RuPtO4 [Cmmm, No. 65]
functional: GGA-PBEsol
formation energy: -0.8 eV/atom

ThOHCl [R-3m, No. 166]
functional: vdW-DF2
formation energy: -2.6 eV/atom